Task: estimate the r2SCAN result for WRe4OsC4 (P-6m2).
Answer: D_calc 17.72 g/cm3, energy above the convex hull of competing phases 116 meV per atom, E_coh per atom 7.65 eV atom⁻¹ and N(EF) 0.38 per eV per atom

Q: What does r2SCAN+rVV10 give for Au3Mn2Sb3 (P4/mmm, #123)?
A: The D_calc is 10.75 g/cm3, the energy above the convex hull of competing phases is 155 meV per atom, the E_coh per atom is 3.39 eV atom⁻¹ and the N(EF) is 0.39 per eV per atom.

Task: estimate the r2SCAN+U result for F6MnV2 (P4_2/mnm, #136).
Answer: D_calc 3.93 g/cm3 and energy above the convex hull of competing phases 2 meV per atom

Task: estimate the r2SCAN result for O4RuSr (P2_1/c, #14).
Answer: D_calc 4.95 g/cm3 and E_coh per atom 5.05 eV atom⁻¹